Calculated properties

Within DFT-PBEsol, V_O⁰ (site 1 of 2) in K2PbCr2O8 in No. 166 (26-atom cell) is found to have a net spin moment of the cell of 2 μB and a largest spin moment on one atom of 1.370 μB.